{"formula": "Zn5Te2SSe2", "sg": "#1", "case": "ordered P1 structure with 61% unlike-atom pairs", "xc": "PBEsol", "energy relative to the P1 ordering with 67% unlike pairs [meV atom⁻¹]": 0.074}